Computed values

LaZn [#221], lattice parameters set to MgLa values by GGA-PBEsol → electronic DOS in a window of about ±0.2 eV centered on the Fermi energy 1.198 states/eV per atom, ⟨v_F⟩ 3.305 10⁵ m/s, Hill shear modulus 19.88 GPa, Young's modulus E in the Hill approximation 46.92 GPa, elastic stiffness c11 45.15 GPa, elastic stiffness c12 14.10 GPa
CsCl-type CaPd by GGA-PBEsol (remark: doubtful: the k-mesh, or the interpolation on it, may be too coarse) → electronic DOS in a window of about ±0.2 eV centered on the Fermi energy 0.391 states/eV per atom, ⟨v_F⟩ 6.344 10⁵ m/s
rock-salt CZr by r²SCAN → electronic DOS in a window of about ±0.2 eV centered on the Fermi energy 0.133 states/eV per atom, polarization-averaged intraband plasma energy 3.222 eV, ρ × λ (directional average) 32.20 10⁻¹⁶ Ω m²
BeSTe4 [#82] by GGA-PBEsol → electronic DOS in a window of about ±0.2 eV centered on the Fermi energy 0.210 states/eV per atom
NbSiC2 [P-4m2] by r²SCAN → electronic DOS in a window of about ±0.2 eV centered on the Fermi energy 0.658 states/eV per atom, ⟨v_F⟩ 3.439 10⁵ m/s
BaSn [#63] by optB88-vdW → electronic DOS in a window of about ±0.2 eV centered on the Fermi energy 0.440 states/eV per atom, ⟨v_F⟩ 3.379 10⁵ m/s
Pb3Y [#221], lattice parameters set to YIn3 values by PBE+SOC (remark: doubtful) → electronic DOS in a window of about ±0.2 eV centered on the Fermi energy 0.479 states/eV per atom, ⟨v_F⟩ 5.852 10⁵ m/s
BSiW2 [#187] by GGA-PBE → electronic DOS in a window of about ±0.2 eV centered on the Fermi energy 0.621 states/eV per atom, ⟨v_F⟩ 3.602 10⁵ m/s
rock-salt SbSc by GGA-PBE → electronic DOS in a window of about ±0.2 eV centered on the Fermi energy 0.183 states/eV per atom, ⟨v_F⟩ 6.589 10⁵ m/s, Hill shear modulus 35.86 GPa, Young's modulus E in the Hill approximation 91.09 GPa, elastic stiffness c11 151.3 GPa, elastic stiffness c12 23.48 GPa
CHfTa [#160] by LDA → electronic DOS in a window of about ±0.2 eV centered on the Fermi energy 0.597 states/eV per atom, ⟨v_F⟩ 4.199 10⁵ m/s
D022 Al3Ti by GGA-PBEsol → electronic DOS in a window of about ±0.2 eV centered on the Fermi energy 0.430 states/eV per atom, ⟨v_F⟩ 4.643 10⁵ m/s, ρ × λ (directional average) 14.43 10⁻¹⁶ Ω m², bulk resistivity × MFP, basal plane 14.09 10⁻¹⁶ Ω m²
Hf2Pd [#139] by GGA-PBEsol → electronic DOS in a window of about ±0.2 eV centered on the Fermi energy 0.599 states/eV per atom, ⟨v_F⟩ 4.867 10⁵ m/s, polarization-averaged intraband plasma energy 4.721 eV, ħω_p,ab 4.774 eV, free-carrier plasma energy in the c direction 4.613 eV, ρ × λ (directional average) 12.18 10⁻¹⁶ Ω m²
L12 Pt3Sc by GGA-PBE → electronic DOS in a window of about ±0.2 eV centered on the Fermi energy 0.673 states/eV per atom, ⟨v_F⟩ 3.947 10⁵ m/s
HfNNb [#156], lattice parameters set to HfMoN values by r²SCAN → electronic DOS in a window of about ±0.2 eV centered on the Fermi energy 0.218 states/eV per atom, ⟨v_F⟩ 4.200 10⁵ m/s, polarization-averaged intraband plasma energy 2.996 eV, ħω_p,ab 2.861 eV, free-carrier plasma energy in the c direction 3.249 eV, ρ × λ (directional average) 27.38 10⁻¹⁶ Ω m²
CsN2 [I4/mmm] by GGA-PBE → electronic DOS in a window of about ±0.2 eV centered on the Fermi energy 0.662 states/eV per atom, ⟨v_F⟩ 3.643 10⁵ m/s
Al2C2Hf3W [#156], lattice parameters set to Ti3WAl2C2 values by GGA-PBE → electronic DOS in a window of about ±0.2 eV centered on the Fermi energy 0.346 states/eV per atom
L12 LaPd3 [Pm-3m] by LDA+SOC → electronic DOS in a window of about ±0.2 eV centered on the Fermi energy 0.236 states/eV per atom, ⟨v_F⟩ 7.497 10⁵ m/s
α-Zr [#194], -1.2% [11-20] uniaxial strain by GGA-PBE → electronic DOS in a window of about ±0.2 eV centered on the Fermi energy 1.022 states/eV per atom
tetra-auricupride (AuCu), under 9 GPa pressure by r²SCAN → electronic DOS in a window of about ±0.2 eV centered on the Fermi energy 0.284 states/eV per atom, ⟨v_F⟩ 11.70 10⁵ m/s
TaVMoP3 [P-6] by GGA-PBEsol → electronic DOS in a window of about ±0.2 eV centered on the Fermi energy 0.474 states/eV per atom, Hill shear modulus 135.2 GPa, Young's modulus E in the Hill approximation 334.4 GPa, elastic stiffness c11 314.1 GPa, elastic stiffness c12 109.8 GPa, elastic stiffness c13 167.8 GPa
AlB2-type B2Hf by BLYP → electronic DOS in a window of about ±0.2 eV centered on the Fermi energy 0.104 states/eV per atom
hcp Ag [#194], under biaxial strain of +0.5% in the (0001) plane by r²SCAN → electronic DOS in a window of about ±0.2 eV centered on the Fermi energy 0.277 states/eV per atom, ⟨v_F⟩ 13.76 10⁵ m/s, polarization-averaged intraband plasma energy 9.187 eV, ħω_p,ab 9.161 eV, free-carrier plasma energy in the c direction 9.239 eV, ρ × λ (directional average) 8.499 10⁻¹⁶ Ω m²; vs experiment: unstrained Ag (Fm-3m): plasma energy 9.12 eV (Drude model), plasma energy 9 eV (approximate, Drude plasma energy), plasma energy 9.1 eV (Drude model parameter)
CaAl2Ga2 [P-3m1], on the lattice of CaAl2Si2 by GGA-PBEsol → electronic DOS in a window of about ±0.2 eV centered on the Fermi energy 0.551 states/eV per atom, polarization-averaged intraband plasma energy 5.368 eV, free-carrier plasma energy in the c direction 5.039 eV, ρ × λ (directional average) 11.61 10⁻¹⁶ Ω m², bulk resistivity × MFP, basal plane 10.87 10⁻¹⁶ Ω m², (ρλ)_c 13.44 10⁻¹⁶ Ω m²
AuMg [#129] by GGA-PBE → electronic DOS in a window of about ±0.2 eV centered on the Fermi energy 0.352 states/eV per atom, ⟨v_F⟩ 9.341 10⁵ m/s